Calculations on a 5-layer stack of WS2 in AbA CaC AbA BaB AbA stacking (stacking written from the bottom layer up, anion sites capitalized) with optB86b-vdW (remark: not checked against measurements) yield an electrostatic potential offset of layer 2 relative to layer 1 (averaged over each layer's atoms, layers labelled from the bottom) of 63.9 mV, an electrostatic potential offset of layer 3 relative to layer 2 (averaged over each layer's atoms, layers labelled from the bottom) of -57.2 mV, an electrostatic potential offset of layer 4 relative to layer 3 (averaged over each layer's atoms, layers labelled from the bottom) of -0.9 mV and an electrostatic potential offset of layer 5 relative to layer 4 (averaged over each layer's atoms, layers labelled from the bottom) of -7.1 mV.
With HSE06 on r2SCAN+rVV10 geometries, we obtain for a 5-layer stack of WSe2 in AbA CaC AcA BaB AbA stacking (stacking written from the bottom layer up, anion sites capitalized) (remark: not checked against measurements) an electrostatic potential offset of layer 2 relative to layer 1 (averaged over each layer's atoms, layers labelled from the bottom) of 51.3 mV, an electrostatic potential offset of layer 3 relative to layer 2 (averaged over each layer's atoms, layers labelled from the bottom) of 1.2 mV, an electrostatic potential offset of layer 4 relative to layer 3 (averaged over each layer's atoms, layers labelled from the bottom) of 44.5 mV and an electrostatic potential offset of layer 5 relative to layer 4 (averaged over each layer's atoms, layers labelled from the bottom) of -7.1 mV.
With r2SCAN+rVV10, we obtain for 4-layer MoS2 with AbA CaC AbA BcB stacking (stacking written from the bottom layer up, anion sites capitalized) (remark: not checked against measurements) an electrostatic potential offset of layer 2 relative to layer 1 (averaged over each layer's atoms, layers labelled from the bottom) of 61.5 mV, a Δne transferred upwards from layer 1 to layer 2 of -1.80 ×10¹² cm⁻², an electrostatic potential offset of layer 3 relative to layer 2 (averaged over each layer's atoms, layers labelled from the bottom) of -55.2 mV, a Δne transferred upwards from layer 2 to layer 3 of 1.78 ×10¹² cm⁻², an electrostatic potential offset of layer 4 relative to layer 3 (averaged over each layer's atoms, layers labelled from the bottom) of -62.1 mV and a Δne transferred upwards from layer 3 to layer 4 of 1.77 ×10¹² cm⁻².